Computed values

r2SCAN meta-GGA gives intermetallic Li3Ag2 (Immm) (spin polarization neglected) a crystallographic density D_x of 4.88 g/cm^3, a cohesive energy of 2.24 eV/atom and a DOS at E_F of 0.308 per eV per atom.
DFT (PBE) predicts that NaNdSe2 (sodium neodymium selenide) (R-3m) has a crystallographic density D_x of 4.85 g/cm^3.
r2SCAN meta-GGA gives Li4BeO3 (lithium beryllium oxide) (C2221) a crystallographic density D_x of 2.29 g/cm^3, a decomposition energy ΔE_d (compound minus competing phases) of 146 meV per atom and a cohesive energy of 4.41 eV/atom.
DFT (PBE) gives Ti5Se4 (titanium selenide) (I4/m) a crystallographic density D_x of 5.59 g/cm^3, a decomposition energy ΔE_d (compound minus competing phases) of -25 meV per atom, a cohesive energy of 5.16 eV/atom and a DOS at E_F of 0.79 per eV per atom.